Simulation summary

Co3FeGa2(110) slab (P4/mmm, #123), 8.0 Å thick layer / HSE12s (remark: doubtful) / electron work function 4.4 eV
ordered Mg0.25Cd0.25Zn0.5Se (Cm, #8), phosphorus atom occupying a selenium lattice site (P_Se) (next to 1 Cd, 1 Mg and 2 Zn), substituted fraction x = 1/16 / r2SCAN+rVV10 (remark: doubtful: it includes the strain energy of another functional's geometry) / substitution energy 2.5 eV
Au3GaAl2 (P21/m), neutral Au vacancy (next to 3 Al, 3 Au and 3 Ga), 24-atom cell, from the pure elements / SevenNet-l3i5 (machine-learned potential) / E_f 1.0 eV
IrLa2(10-10) slab (P-3m1, #164), 3.6 Å thick layer / vdW-DF / surface energy per unit area 1.2 J/m2
B4ScV, (11-20) slab, thickness ≈ 8 Å / r2SCAN / electron work function 4.6 eV
ordered PtS0.75Se1.25, atomically thin sheet / PBEsol / density of states within about 0.4 eV of the Fermi energy 0.008 states/eV per atom
CrN4V2W (P-6m2, #187), neutral nitrogen vacancy (Vac_N) (next to 3 Cr and 3 V), vs. pure elements, 32 atoms/cell / r2SCAN / E_f 2.1 eV
In2S4Te (I4/m, #87) / WC / calculated band gap E_g 1.3 eV
ordered Mg2PtIn0.5Al0.5(11-20) slab (P-6m2, #187), 4.5 Å thick layer / r2SCAN / surface energy per unit area 1.0 J/m2
CoO4V(100) slab (C2/m, #12), 5.5 Å thick layer / HSE06 / ionization energy 9.2 eV
Al5BaSc4 (P4/mmm, #123) / r2SCAN+rVV10 / density of states within about 0.2 eV of the Fermi energy 0.500 states/eV per atom
Ba2GeSe4 (P2_1/m, #11), tin atom occupying a germanium lattice site (Sn_Ge), substituted fraction x = 1/4 / SOGGA (remark: doubtful: it includes the strain energy of another functional's geometry) / substitution energy 0.1 eV
Fe3NiZr2 (R-3m, #166), neutral iron antisite on the nickel site (Fe_Ni), vs. pure elements, 24 atoms/cell / r2SCAN (remark: not the ground state; doubtful: it includes the strain energy of another functional's geometry) / E_f 0.1 eV
Al2CoTi(11-20) slab (R3m, #160), 5.7 Å thick layer / MACE-MPA-0 (machine-learned potential) / surface energy per unit area 1.4 J/m2
B2CrIr5Sc2 (P4/mbm, #127), vanadium atom occupying a chromium lattice site, substituted fraction x = 1/4 / SevenNet-0 (machine-learned potential) / substitution energy -0.6 eV
ilmenite-type ZnSnO3 (R-3), Co substituting for Sn, 1 in 8 / BEEF-vdW / total spin magnetic moment of the cell 0.998 Bohr magnetons / largest local spin magnetic moment μ_spin 0.769 Bohr magnetons